| compound | case | method | remark | result |
|---|---|---|---|---|
| Mo(211) surface | - | r²SCAN+rVV10 | the slab's magnetism may be an artefact | d-band centre of top-layer Mo relative to the Fermi level -0.21 eV |
| *SiH₄ → *SiH₃ + *H over Ru(10-11) | - | optB88-vdW//rev-vdW-DF2 | the same calculation in rev-vdW-DF2 missed its lab check; a stray imaginary mode, so a lower structure may lie near; it probably has a faster way to split; no saddle was found on the path; further bonds break past the saddle | energy of the proposed path's top above the adsorbed reactant 0.00 eV; energy of the proposed path's top relative to the gas-phase reactant -2.09 eV |
| hexagonal GaN | W interstitial defect (Wᵢ), net spin 1 μB at charge +3 and 2 μB at charge +2, in a metastable form at charge +3 | DFT-r2SCAN | such energies were too low in their lab check | vertical emission energy if radiative (electron capture at charge +3) 0.88 eV; vertical photoionization energy (electron release from charge +2) 2.09 eV; vertical emission energy if radiative (hole capture at charge +2) 0.28 eV; vertical photoionization energy (hole release from charge +3) 1.49 eV |
| amorphous InGaZnO4 with 6.9 OH per nm² | C atom (in C6H15O3Si; bonded to 2 H, O and C; C-O 1.44 Å, C-C 1.52 Å) of the adsorbed product of the step O-H* + Si(OEt)4 → O-Si(OEt)3* + EtOH, coverage 0.86 per nm² | PBEsol ΔSCF on r²SCAN+rVV10 geometries | not checked against measurements; one small patch, and a learned potential made the glass; the surface is metastable, as it has a lower form; the product may have lower forms | core-level C 1s binding-energy shift (relative to C bonded to 2 H, O and C in gaseous Si(OEt)4) -1.00 eV |